compound & case & theory & remark & result \\
\hline
non-crystalline In–Ga–Zn oxide with [In]:[Ga]:[Zn] = 1:1:2 & O atom (bonded to 2 Ga and 1 Zn; 3.45 Å from the defect) at interstitial H (charge -1; as a hydroxyl; nearest metals Ga at 2.3 Å, Zn at 2.4 Å, In at 3.0 Å, Ga at 3.1 Å and In at 3.1 Å) & r2SCAN & such values missed their lab check; a learned potential made the glass; it may ionize in a larger cell; metals trap two of the electrons, and in HSE06 such forms are almost never as stable as charge +1 & quadrupole coupling C_Q of ¹⁷O 5.43 MHz; field-gradient asymmetry η 0.56 \\
Si_C near the 4H-SiC(0001)/Al2O3 interface & 4H-SiC (000-1) (C face) against Al2O3, interface 2, 0.5 Å deep on the 4H-SiC side, O_1Si_3 site & HSE06 & one site in one model; shallow levels aren't counted; involves a charge that breaks a bond of the interface's own & stable charge with the Fermi level at the VBM of 4H-SiC 2 e; stable charge with the Fermi level at the CBM of 4H-SiC -2 e \\
otherwise H-terminated Si(110) & loss peak (mostly the Si-H stretch of SiH bonded to Ge and two Si) in the infrared difference spectrum (after less before, reacting groups only, field normal to the surface, 20 cm-1 line width) of the step BH3(g) → BH2* + H* (at two bonded surface atoms (bare Ge and bare Ge)), A_cell = 1.3 nm² & r²SCAN+rVV10 & the product may have lower forms & harmonic wavenumber 2129 cm-1 \\
an N vacancy near the interface of SiO2 on the polar faces of Al0.25Ga0.75N & 0.7 Å into the Al0.25Ga0.75N from interface 2, the N face, (000-1), of Al0.25Ga0.75N against SiO2, at a site bonded to 1 Al + 2 Ga + 1 Si & TASK & one site in one model; the defect moves or rebonds away from this site; the same calculation in HSE06 missed its lab check & transition level above valence band of Al0.25Ga0.75N (+1/0) 3.17 eV; transition level above valence band of Al0.25Ga0.75N (0/-1) 3.61 eV \\
β-Si3N4 & phosphorus incorporated on the silicon sublattice adjacent to phosphorus incorporated on the silicon sublattice (P_Si–P_Si), net spin moment: 1 μB for charge +1, 0 μB for charge 0, metastable defect configuration for charge +1 & r2SCAN & it has rearranged away from the named sites; one charge is never the lowest (negative U); such values missed their lab check & emission width at 0 K (electron capture at charge +1) 0.71 eV \\
pristine (001) facet of monoclinic-phase ZrO2 & etch step *Zr + *OH + HBr(g) → *Zr-Br + H2O(g) (HBr turning OH into H2O; once the site has reacted with 1 HBr), 1.07 nm² slab model & r²SCAN+rVV10 & not checked against measurements; a lower path may exist; other bonds change too; the barrier may be largely the molecule's release from another site; the path doesn't form the gaseous product; the surface is metastable, as it has a lower form & reverse barrier (from the adsorbed products) 1.68 eV; overall barrier (largest rise from any state to a later one, desorption included) 1.36 eV \\
fluorinated (-111) facet of m-HfO2 (θ_F = 18.3 nm⁻²) & surface Hf atom (bonded to 4 F and 4 O; 2.2 Å below the adsorbate-free surface's top heavy atom) beside reacted AlHMe2 (split into CH3Al (on F) and CH4 (with no bond to the surface)), adsorbate coverage of 0.76 per nm² & r²SCAN+rVV10 & the surface is metastable, as it has a lower form; other products may be lower & shortest bond length Hf-F 1.90 Å; longest bond length Hf-F 2.25 Å; shortest bond length Hf-O 2.11 Å; longest bond length Hf-O 2.29 Å \\
gaseous Te(OEt)2 & name: diethoxotellurium & binary-encounter-Bethe (BEB) theory on G0W0 levels//ωB97X-D3(BJ) & this method missed its lab check & peak total electron-impact ionization cross section 20.5 Å² \\
CF2 on GaAs(110) with every top Ga capped by one OH and every top As capped by one H & coverage 0.74 per nm², reacted: CHOF2 (with OH from the surface, on Ga) & HSE06-D3//r²SCAN+rVV10 & not checked against measurements; the surface is metastable, as it has a lower form; other products may be lower & reactive adsorption energy from the gas (negative if exothermic) -2.39 eV \\
the reaction MoO2I2* → MoOI2* + O* on Mo(321) precovered with 5.4 I per nm² & 1.11 nm² cell & r²SCAN+rVV10//rev-vdW-DF2 & the same calculation in rev-vdW-DF2 missed its lab check on clean surfaces' barriers; the barrier may be far too high, as the path may not begin at the reactant's lowest pose & energy of the transition state relative to the gas-phase reactant -3.79 eV; energy of the transition state less that on the clean surface, both relative to the gas 3.84 eV \\
HfO2 on In2O3 (both amorphous) & In atom (bonded to 5 O at 2.08 to 2.31 Å and 1 S at 2.69 Å; bonded to the added S; 1.1 Å into the amorphous HfO2 from the interface) at an O vacancy with added S (charge +2; 2.6 Å into the amorphous HfO2 from the interface) in a stack & HSE06 & one small model of the interface; includes a wider rearrangement of the stack & intrinsic-atomic-orbital (IAO) charge of In (ground state) 1.10 e \\
InAlP2:Si (P-4m2, [Si] = 6.8×10²⁰ cm⁻³, 6.25% of In sites) & ordered alloy, periodically repeated neutral dopants, lattice constants fixed at the undoped r2SCAN values & r2SCAN & not checked against measurements; rough, as the carriers share unlike valleys & mean linear lattice strain if the cell were freed -0.370 %; lattice strain along c if the cell were freed -0.235 %; lattice strain perpendicular to c if the cell were freed -0.437 %; linear lattice strain per dopant density -5.43 Å³; computed change in the band gap from the dopants' lattice strain alone -0.026 eV \\
(Ga, P) co-doped rutile TiO2 with 1 Ga and 1 P on Ti sites in 16 formula units & lowest-energy configuration found, zero stress, space group P1 & LDA & not checked against measurements; the rutile cell can't hold a distortion that may lower it & computed band gap 1.96 eV \\
amorphous InGaZnO4 (cooled at 270 K/ps) & O atom (bonded to 1 In, 1 Ga and 1 Zn; 2.03 Å from the defect) at interstitial H (charge +1; as a hydroxyl; nearest metals Zn at 2.3 Å, Zn at 2.6 Å, In at 2.7 Å, Ga at 2.7 Å and Zn at 2.7 Å) & r2SCAN & not checked against measurements; a learned potential made the glass; without the cell's charged background, about 0.2 eV higher per unit of positive charge; with the core hole its sign may differ & initial-state O 1s binding-energy shift (relative to its element's mean in the defect-free film) 0.14 eV; initial-state O 1s binding-energy shift (relative to the same atom without the defect) 0.51 eV \\
indium- and tantalum-doped TiO2 anatase (1 In and 1 Ta in place of titanium in 16 formula units) & lowest-energy arrangement found, relaxed stress-free, SG Pm, a ≤ b per the ideal anatase lattice, single domain at 0 K with strain fixed & PBEsol & the same calculation in r2SCAN+rVV10 missed its lab check; functionals disagree on whether it's polar; the cell is polar, so this may be a frozen ferroelectric's response & mean static permittivity 57.3; static permittivity along a 69.3; static permittivity along b 75.8; static permittivity along c 26.7 \\
Ge & sulfur-vacancy complex (S_Ge–V_Ge), net magnetization 0 μB (q = 0), 1 μB (q = -1) & HSE06 & the spin is unsure; depends on the cell's size; such values missed their lab check & relaxation energy (charge 0, from the geometry of charge -1) 0.06 eV; Huang Rhys factor (charge 0, from the geometry of charge -1) 6.9; effective phonon energy (charge 0, along the 0/-1 configuration coordinate) 9 meV; relaxation energy (charge -1, from the geometry of charge 0) 0.09 eV; Huang Rhys factor (charge -1, from the geometry of charge 0) 11; effective phonon energy (charge -1, along the 0/-1 configuration coordinate) 9 meV \\